Task: estimate the MACE-MPA-0 (machine-learned potential) result for KFeO6Cl (space group P312) (remark: without LO-TO splitting).
Answer: top zone-centre optical mode 628 cm⁻¹

Q: What does PET-MAD-S 1.6+D3(BJ) (machine-learned potential) give for LiYCl4 (space group C2/m)?
A: The incompressibility is 18 GPa.

Q: What does SOGGA give for Mg2ScSn (space group P4/mmm)?
A: The E_f is -0.44 eV atom⁻¹.

Task: estimate the LDA result for Li2BeSi (space group F-43m).
Answer: E_f -0.22 eV atom⁻¹

Q: What does EAM (force field) give for Pt4Cu (space group I4/m)?
A: The incompressibility is 273 GPa.

Task: estimate the PBEsol result for Mg2Cu3Bi (space group R-3m) (remark: without LO-TO splitting).
Answer: top zone-centre optical mode 267 cm⁻¹

Q: What does r2SCAN give for CuMgPtSb (space group F-43m)?
A: The average DOS within approximately ±0.2 eV of the Fermi level is 0.246 states/eV per atom and the mean Fermi velocity ⟨vF⟩ is 6.427 10⁵ m/s.

Task: estimate the HSE06 result for Ag2HgSiSe3Te (space group Cm) (+1.5% biaxial strain in the (001) plane, other dimensions held).
Answer: calculated band-gap energy 0.71 eV

Task: estimate the LDA result for Zr2ZnAl (space group Pmmm).
Answer: V/N 17.7 Å³/atom

Task: estimate the LDA result for PbZn2Te3 (space group Imm2).
Answer: V/N 32.1 Å³/atom

Task: estimate the PBEsol result for CuInSn (space group P42/mmc).
Answer: V/N 21.0 Å³/atom

Task: estimate the PET-MAD-S 1.6 (machine-learned potential) result for V3Mo3Al2C4 (space group P3m1) (remark: without LO-TO splitting).
Answer: top zone-centre optical mode 669 cm⁻¹